First-principles data

| crystal | space group | case | theory | remark | result |
|---|---|---|---|---|---|
| Nb2Cr2CN | P4mm | (110) surface, 8.6 Å film | DFT-PBEsol | doubtful | density of electronic states g(E) within roughly 0.2 eV on either side of the Fermi level 0.628 states/eV per atom |
| Pt2GeSi(1 0 0) | Pmn21, No. 31 | 5.4 Å film | DFT (LDA) | - | density of electronic states g(E) within roughly 0.2 eV on either side of the Fermi level 0.429 states/eV per atom |
| BiSb3Te6 | Cm, No. 8 | - | DFT (LDA) | doubtful | density of electronic states g(E) within roughly 0.2 eV on either side of the Fermi level 0.057 states/eV per atom |
| sudovikovite (PtSe2) | - | - | DFT (LDA) | - | density of electronic states g(E) within roughly 0.2 eV on either side of the Fermi level 0.251 states/eV per atom |
| NiPtSi2(1 0 0) | Pmn21, No. 31 | 5.3 Å film | DFT (LDA) | - | density of electronic states g(E) within roughly 0.2 eV on either side of the Fermi level 0.450 states/eV per atom |
| AgAl3 | C2/m | (010) surface, 5.9 Å film | PBE+D3(BJ) | - | density of electronic states g(E) within roughly 0.2 eV on either side of the Fermi level 0.607 states/eV per atom |
| WZrC2(11-20) | P-6m2, No. 187 | 7.7 Å film | DFT (LDA) | - | density of electronic states g(E) within roughly 0.2 eV on either side of the Fermi level 0.667 states/eV per atom |
| Ni2Fe3 | - | (001)-oriented slab, about 13 Å thick ({100} on the underlying tetragonal axes), with Pt for the outermost Ni | DFT-PBEsol | - | density of electronic states g(E) within roughly 0.2 eV on either side of the Fermi level 0.856 states/eV per atom; spin polarization near E_F -38.56 %; maximum atom-resolved spin moment 2.734 μ_B |